Crystal, Space group, System, Functional, Remark, Result
Cu2GeTe3, Imm2, "+2% (010) biaxial strain, out-of-plane dimension fixed", PBEsol, without LO-TO splitting, highest-frequency Γ mode without LO–TO splitting 207 cm⁻¹
Li2InAlSeS3, P1, +0.8% biaxial strain in the (001) plane, PBEsol, -, mean atomic volume 22 Å³ per atom
Sc2LaCs3S6, Cm, -, vdW-DF3-opt1, -, formation energy from the elements -1.9 eV/atom
VS2, P63mc, -, rVV10, -, formation energy from the elements -1.0 eV/atom